wurtzite ZnO with Li on 16.7% of the cation sites and In on 16.7% of the cation sites (stress-free, one quasi-random Zn32Li8In8O48 cell) was studied in GGA-PBEsol (remark: not checked against measurements; the gap is narrow, which makes responses unsure), where its electromechanical coupling kt² equals 18.7 %.